formula; space group; system; theory; result
ordered TiPtS0.5Se3.5; #156; -; MS-B86bl; mean density of states in a window of roughly ±0.4 eV centred on EF 0.299 states/eV per atom
Rh4PdAl5; P4/mmm; neutral Rh vacancy (site 1 of 2), 40-atom cell; r²SCAN; mean density of states in a window of roughly ±0.4 eV centred on EF 0.296 states/eV per atom
Co3PdNi; #63; (010) facet, 11.2 Å thick; MS-B86bl; "mean density of states in a window of roughly ±0.2 eV centred on EF 0.786 states/eV per atom; DOS spin polarization near EF -59.45 %; largest local magnetic moment (spin contribution) 1.918 Bohr magnetons"
La2Pt2Ge3; #11; Ca_La defect (9-fold site), 1/8 substitution; GGA-PBEsol; mean density of states in a window of roughly ±0.4 eV centred on EF 0.409 states/eV per atom
Sc5ZrAu4; #123; (101) facet, 9.8 Å thick; HSE; mean density of states in a window of roughly ±0.2 eV centred on EF 0.732 states/eV per atom
MgMnIn4S8; R3m; -; r²SCAN; largest local magnetic moment (spin contribution) 4.371 Bohr magnetons
Cd4MnS4Se; #82; (100) facet, 13.8 Å thick; GGA-PBEsol; largest local magnetic moment (spin contribution) 4.143 Bohr magnetons
TiHf2NbO8; Cmmm; neutral O vacancy (next to 2 Hf and 1 Ti), 24-atom cell; r²SCAN+D3(BJ); "calculated max. energy gap near EF 2.394 eV; calculated E_LUMO − E_HOMO 0.257 eV"